Simulation summary

Crystal	Symmetry	System	Functional	Substitution energy [eV]
MoTa₄SSe₉	Cm	antimony substituting for selenium (site 9 of 9), 1-in-27 replacement	r2SCAN+D3(BJ)	2.01